Simulation summary

compound & space group & functional & result \\
\hline
GaPdEr & Pnma & r2SCAN meta-GGA & elastic stiffness constant C$_{11}$ 133 GPa; elastic stiffness constant C$_{12}$ 72.7 GPa; elastic stiffness constant C$_{13}$ 88.6 GPa; elastic stiffness constant C$_{22}$ 182 GPa; elastic stiffness constant C$_{23}$ 97.3 GPa; elastic stiffness constant C$_{33}$ 163 GPa \\
BaSb2Te4 & Cmcm & r²SCAN+rVV10 & elastic stiffness constant C$_{11}$ 71.1 GPa; elastic stiffness constant C$_{12}$ 32.8 GPa; elastic stiffness constant C$_{13}$ 26.0 GPa; elastic stiffness constant C$_{22}$ 52.0 GPa; elastic stiffness constant C$_{23}$ 37.2 GPa; elastic stiffness constant C$_{33}$ 57.0 GPa \\
CrOSe & C2/m & r2SCAN meta-GGA & elastic stiffness constant C$_{46}$ 16.6 GPa \\
Pt$_{7}$ZrCa$_{2}$P$_{3}$ & I-4m2 & r2SCAN meta-GGA & elastic stiffness constant C$_{11}$ 231 GPa; elastic stiffness constant C$_{12}$ 118 GPa; elastic stiffness constant C$_{13}$ 129 GPa; elastic stiffness constant C$_{33}$ 252 GPa; elastic stiffness constant C$_{44}$ 59.0 GPa; elastic stiffness constant C$_{66}$ 47.6 GPa \\